r²SCAN+rVV10 gives the reaction O-H* + Hf(NMe2)4 → O-Hf(NMe2)3* + HNMe2 (Hf(NMe2)4 = tetrakis(dimethylamido)hafnium) at a full inhibitor layer of butylphosphonic acid (bound by BuPO3H2 + OH* → PC4H10O3* + H2O; 3.4 per nm²), less one molecule per cell, on amorphous TiO2 film surface with an areal OH density of 4.1/nm² (in-plane cell area 1.46 nm²) (remark: not checked against measurements; an unconfirmed saddle; one patch of a glass that a learned potential made; the reference layer relaxed to a lower form) a saddle-point energy relative to the isolated reactants of -0.03 eV, an activation barrier relative to the adsorbed state of 0.72 eV and a shift of the transition-state energy by the inhibitor, inhibited less uninhibited surface, each at its best site of 2.16 eV.
r²SCAN with HSE06 band edges gives Ge incorporated on the Y sublattice in orthorhombic F3Y [Pnma, No. 62] (remark: such peaks were too low in GaN; this method missed its lab check on levels) a peak photon energy emitted if electron capture by the +1 charge state is radiative of 1.95 eV.
optB88-vdW on rev-vdW-DF2 geometries gives an ordered monolayer of the aminosilane C16H21NSi (O-H* + R-SiMe2(NMe2) → O-SiMe2R* + HNMe2, R = biphenyl-4-yl) on β-Si3N4(0001) with OH at 6.0 × 10¹⁴ cm⁻² and NH at 6.0 × 10¹⁴ cm⁻² (coverage 2 molecules nm⁻², 1 per surface cell) (remark: not checked against measurements) a ΔE_rxn per molecule (vs uncoated surface + gas, negative if favourable) of -1.71 eV.
DFT (r2SCAN) gives an O atom (bonded to 3 In and 1 Zn; 3.54 Å from the defect) at an O vacancy (charge 0; the missing O was bonded to 2 In and 1 Ga; nearest metals Ga at 1.6 Å, In at 1.8 Å, In at 2.4 Å, Ga at 3.3 Å and Zn at 3.4 Å) in a-InGaZnO4 cooled at a rate of 3 × 10¹² K/s (remark: such values missed their lab check; a learned potential made the glass) a ¹⁷O quadrupolar coupling constant C_Q of -2.52 MHz and a quadrupolar asymmetry parameter ηQ of 0.78.
scalar-relativistic r²SCAN gives an isolated pair of neutral Cs atoms (lowest electronic state found, spin-unrestricted) an expectation value of the total spin-squared operator S² at r = 0.8 Å of 12.02, an expectation value of the total spin-squared operator S² at r = 0.9 Å of 6.01, an expectation value of the total spin-squared operator S² at r = 1 Å of 2.02, an expectation value of the total spin-squared operator S² at r = 1.1 Å of 0.00, an expectation value of the total spin-squared operator S² at r = 1.2 Å of 0.00 and an expectation value of the total spin-squared operator S² at r = 1.3 Å of 0.00.
r²SCAN+rVV10//rev-vdW-DF2 gives the reaction cyclo[CH(CH2CH3)CH2CH2CH2CH2CH2]* → cyclo[C(CH2CH3)CH2CH2CH2CH2CH2]* + H* on Mo(321) (remark: the same calculation in rev-vdW-DF2 missed its lab check) a forward barrier Ea,fwd, referenced to the adsorbed reactant of 0.79 eV and an apparent activation energy relative to the gas-phase reactant of -0.40 eV.
ωB97M-V//ωB97X-D3(BJ) predicts that the reaction CuCl(PF3)(g) + e⁻ → CuCl⁺(g) + PF3(g) + 2e⁻ (remark: not checked against measurements) has a 0 K thermochemical threshold energy of 11.50 eV.
RPBE on r²SCAN+rVV10 geometries predicts that a short-circuited Cr(001)/BaTiO3(001)/Cr(001) capacitor with a tetragonal P4mm film (17 cation planes thick, ending in BaO, bcc Cr strained to fit the film, abrupt single-domain model, polarity named as it started) (remark: the same calculation in HSE06 missed its lab check; the film lost most of its polarization as it relaxed; carriers spilled into the film in r2SCAN+rVV10, so barriers and fields reflect a pinned band edge, not the interface; rough, as the potential in the film isn't linear) has an electron Schottky barrier height with polarization pointing away from the interface of -0.47 eV, an n-type SBH (polarization into the interface) of -0.48 eV, a p-type SBH (polarization away from the interface) of 2.30 eV and a φBp at the interface where P points from the film into the electrode of 2.31 eV.
r²SCAN+rVV10//rev-vdW-DF2 predicts that Ti(HI)(NH)I2 adsorbed on N/Ti-terminated TiN(100) (remark: the same calculation in rev-vdW-DF2 missed its lab check; some starts fell apart, so it may be short-lived) has a formation energy ΔEf with respect to solid titanium and gaseous HI, NH3 and H2 of -6.15 eV.
DFT (r2SCAN) predicts that an O vacancy holding two H in amorphous In2O3 (mean over sites) (remark: a learned potential made the glass; not checked against measurements; the RPA puts such levels lower in energy) has a (+2/0) thermodynamic transition level below the conduction band edge of -1.31 eV and a (+2/0) charge transition level below the conduction band minimum, after any downhill hop in each charge state of -1.19 eV.
DLPNO-CCSD(T)/CBS//B3LYP-D4 plus ωB97M-V/SMD solvation gives the aqueous cleavage of the Si-Si bond of Si(SiH3)2F-SiH3 (a cluster model of silicon) by F⁻ (3 further explicit waters, etchant at 1 mol/L, associative path) (remark: this method missed its lab check) a G_rel of the reactant complex (RC) at 25 °C, with the infinitely separated reactants set to zero of 35.1 kJ/mol, a G(first intermediate, adduct) − G(separated reactants) at 25 °C of 17.2 kJ/mol, a relative free energy of the bond-cleaved second intermediate bearing a new group on its center (25 °C, sum of isolated reactants set to zero) of 75.9 kJ/mol, a free energy of the third transition state (Si–O bond forming, hydrogen transfer) with respect to the isolated reactants at 25 °C of 85.5 kJ/mol and a ΔG(separated reactants → product complex) at 25 °C of -75.5 kJ/mol.
rev-vdW-DF2 gives the N/W(110) penetration TS (N areal density 1.8 nm⁻², path endpoints: lowest-energy subsurface sites ≤ 2.15 Å and 2.15–4.3 Å deep) a perpendicular height of nitrogen measured from the outermost atoms of the clean surface of -2.64 angstrom, a nearest N–W separation of 1.94 angstrom and a N Bader charge of -1.43 e.
RPBE-D3(0) on r²SCAN+rVV10 geometries gives one NO molecule on free-standing pristine hexagonal bilayer SiO2 (in its physisorption well on the way in) a total m_spin of 1 μ_B.
HSE06 (relaxed in HSE06) gives hydrogen interstitial (H_i) in amorphous In-Ga oxide with In:Ga = 3:1 (180-atom cell, configuration 6, Fermi energy at the conduction band edge, ½H2 reference) (remark: a learned potential made the glass; not checked against measurements; includes a lasting rearrangement of the glass) a ΔEf of OH adjacent to two trapped electrons at its lowest-energy site (q = -1) of 0.32 eV.
scalar-relativistic ωB97M-V gives an isolated pair of neutral F and Zr atoms (lowest electronic state found, relative to the separate atoms) (remark: not checked against measurements) an interaction energy at a separation of 1 Å of 45.83 eV, an interaction energy at a separation of 1.1 Å of 26.12 eV, an interaction energy at a separation of 1.2 Å of 13.54 eV, an interaction energy at a separation of 1.3 Å of 5.391 eV, an interaction energy at a separation of 1.4 Å of 0.151 eV and an interaction energy at a separation of 1.5 Å of -3.102 eV.
PBEsol on r²SCAN geometries gives the recoil ejection of SiHF from the surface of (100)-oriented Si (2×1 reconstruction, starting termination of one H per dimer atom, subsequent HF uptake of 0.8 nm⁻²) (SiHF recoiling as a unit along the outward normal, bound to the surface by 2 Si–Si bonds, its Si initially 1.34 Å below the uppermost atom, 1.18 nm² supercell at 0 K) (remark: the same calculation in r2SCAN missed its lab check on differences between elements' cohesive energies) an E_removal (neutral SiHF to infinite separation, unrelaxed) of 4.39 eV.
r²SCAN+rVV10 predicts that Zn2 cluster adsorbed on clean AlN(10-10) (most stable of the structures adsorbed flat) has a r_min(Zn-Zn) within the cluster of 2.92 angstrom, a shortest bond length to surface N of 2.11 angstrom, a cluster charge by Bader (QTAIM) partitioning of -0.07 e, a net spin magnetisation of the cluster by Hirshfeld partitioning of 0.0 μ_B and an adhesion energy relative to the free cluster frozen in its supported geometry (positive = bound) of 2.03 eV.
r²SCAN ΔSCF predicts that Mg on Ga's site next to O on N's site in wurtzite GaN [P63mc] (charge 0, atom: Mg with 3 N at 2.01 to 2.03 Å and 1 O at 2.05 Å, part of the defect) (remark: such values missed their lab check, which had only other elements; the frozen core may make Mg's shifts 10 to 20% too large) has a Mg 2p core-level binding energy shift relative to substitutional Mg on the Ga site in charge state -1 of 0.95 eV, an initial-state component of the Mg 2p XPS chemical shift, referenced to magnesium substituting for gallium in the -1 charge state of 0.87 eV and a final-state component of the Mg 2p CLS (vs. Mg_Ga with q = -1) of 0.08 eV.
ωB97M-V without VV10//ωB97X-D3(BJ) predicts that gaseous CrMe2 (name: dimethylchromium) (remark: not checked against measurements) has an α_iso (static, electronic) of 10.5 Å^3.
scalar-relativistic r²SCAN gives the isolated neutral F–Cd diatomic system (lowest-lying electronic state obtained) an excitation energy from the lowest to the next electron configuration found at 0.2 Å of 0.24 eV, an excitation energy from the lowest to the next electron configuration found at 0.25 Å of 0.08 eV, an excitation energy from the lowest to the next electron configuration found at 0.3 Å of 0.01 eV, an excitation energy from the lowest to the next electron configuration found at 0.35 Å of 0.26 eV, an excitation energy from the lowest to the next electron configuration found at 0.45 Å of 0.29 eV and an excitation energy from the lowest to the next electron configuration found at 0.5 Å of 0.85 eV.
DFT (LDA) predicts that Ca-doped SrTiO3 perovskite (4 Ca replacing Sr per 8 f.u.) ((001) layer, ε_biaxial = +3%, one quasi-random configuration, SG Pm, pseudocubic setting with a ≤ b) (remark: the same calculation in r2SCAN+rVV10 missed its lab check; the perovskite cell's tilts and polarity may come from its cation order; for one orientation of the dopants; the cell is polar, so this may be a frozen ferroelectric's response; r2SCAN+rVV10 missed a lab check of how strain shifts anatase's soft mode; omits the quantum motion that keeps real SrTiO3 non-polar) has an a-axis soft-mode frequency of 163 cm^-1, a soft-mode frequency along the b axis of 70 cm^-1, a soft TO mode frequency for E ∥ c of 105 cm^-1, a fractional soft-mode contribution to ε_ion along a of 0.12, a relative weight of the soft mode in the phonon part of the permittivity (E ∥ b) of 0.39 and a fraction of the c-axis ionic permittivity due to the soft mode of 0.15.
ωB97X-D3(BJ) gives gaseous Co(tmeda)(SiH3)Cl (tmeda: tetramethylethylenediamine) an electric dipole magnitude of 8.72 D.
ωB97M-V/SMD//B3LYP-D4 with 12 explicit outer waters gives [In(H2O)6]³⁺(aq) + C2H3N3(aq) ⇌ [In(C2H3N3)(H2O)5]³⁺(aq) + H2O (ligand, in any protonation state: 1,2,3-triazole) (remark: this method missed its lab check; the method's mean absolute error on like measurements is 1.8 log units) a log₁₀ K_bind (25 °C) of 2.9 and a standard reaction free energy ΔG° at 25 °C of -16.8 kJ/mol.
DFT (r2SCAN) predicts that an O atom (bonded to 1 In and 3 Zn; 2.99 Å from the defect) at interstitial H (charge -1; as H on metal; nearest metals Zn at 1.7 Å, In at 2.0 Å, Zn at 2.5 Å, Ga at 3.1 Å and Zn at 3.1 Å) in a-InGaZnO (In:Ga:Zn = 1:1:2) (remark: not checked against measurements; a learned potential made the glass; usually not the lowest form at this charge; without the cell's charged background, about 0.2 eV higher per unit of positive charge; with the core hole its sign may differ) has an initial-state O 1s core-level binding energy shift relative to the O average in the defect-free film of -0.08 eV and a change in the atom's initial-state O 1s binding energy on introducing the defect of -0.10 eV.
transition-state theory on PBE0-D3(BJ) gives the gas-phase reaction SbH2(iPr) → SbH + C3H8 (remark: not checked against measurements; the products need a change of spin) a log10 of the first-order rate coefficient at the high-pressure limit, in s⁻¹, at 200 °C of -5.3, a log10 of the first-order rate coefficient at the high-pressure limit, in s⁻¹, at 300 °C of -2.0 and a log10 of the first-order rate coefficient at the high-pressure limit, in s⁻¹, at 400 °C of 0.3.
r²SCAN-D4//ωB97X-D3(BJ) gives the gas-phase electron-impact dissociative ionization B(SiH3) + e⁻ → SiH3⁺ + B + 2e⁻ (remark: not checked against measurements; a structure keeps a stray imaginary mode) a 0 K thermochemical threshold energy of 10.84 eV.
DFT (r2SCAN) predicts that an H atom (neighbours In at 1.84 Å (which has 4 O), In at 2.25 Å (3 O); nearest O at 2.70 and 2.95 Å) at an O vacancy holding one H (charge 0; as H on metal; the missing O was bonded to 3 In; nearest metals In at 2.0 Å, In at 2.2 Å, In at 2.4 Å, Zn at 3.4 Å and Zn at 3.5 Å) in a-InGaZnO (In:Ga:Zn = 3:1:2) (remark: not checked against measurements; a learned potential made the glass; it may ionize in a larger cell; this form is never the stable one in HSE06) has a ¹H isotropic hyperfine coupling constant of 62.6 MHz, a smallest-magnitude principal value of the ¹H hyperfine tensor of 55.8 MHz, a ¹H hyperfine coupling tensor principal component (intermediate in magnitude) of 56.6 MHz and an A_max(¹H) (hyperfine principal value of largest magnitude) of 75.3 MHz.
DFT (r2SCAN) predicts that Al self-diffusion along the Σ13 (510)[001] symmetric tilt grain boundary in fcc Al (remark: this method missed its lab check) has a vacancy migration barrier along [001] (Al vacancy) of 0.26 eV, a vacancy migration barrier along [1-50] (Al vacancy) of 0.89 eV, an energy barrier for migration of aluminum self-interstitials parallel to [001] of 0.01 eV and an energy barrier for migration of aluminum self-interstitials parallel to [1-50] of 0.99 eV.
DFT (r2SCAN) predicts that a freestanding 0.68 nm thick membrane with (110) surface orientation, made of MoSi2 [I4/mmm, No. 139] (3-atomic-layer slab, ordered Cl adsorption on the top side at a coverage of 5.6 × 10¹⁴ atoms/cm²) (remark: this method missed its lab check on elements' work functions) has an average work function of the top and bottom surfaces of 5.20 eV.
DFT (r2SCAN) predicts that the extrinsic Frank partial in AsB [F-43m, No. 216] (Burgers vector 1/3⟨111⟩, line along ⟨110⟩, fault plane (111), core structure: 5/7 ring, with every atom fourfold, dipole array with cores 17 Å apart) (remark: not checked against measurements) has a pre-logarithmic factor of the dislocation elastic energy of 0.612 eV/Å and a volume change per unit dislocation length, As/B core average of 2.5 Å³/Å.
ωB97M-V//ωB97X-D3(BJ) predicts that gaseous MoF5(NHMe) (name: pentafluoro(methylamido)molybdenum) has an E(anion//anion) − E(anion//neutral) of -0.64 eV.
DD-PBE0 on HSE06 geometries predicts that the O-vacancy pair (O_C–Vac_C) in 3C-CSi (3C polytype, charge +1, spin 1/2, about Cs symmetry, nucleus: O with 3 Si at 1.84 to 1.85 Å, part of the defect, 3.72 Å from the atom with the most spin) has an isotropic ¹⁷O HFCC of 3.93 MHz, a ¹⁷O anisotropic HFCC A_aniso (A∥ = A_iso + 2A_aniso) of 0.19 MHz, a ¹⁷O NQCC of 6.45 MHz and a net spin within the atom's Voronoi cell of -0.004 electrons.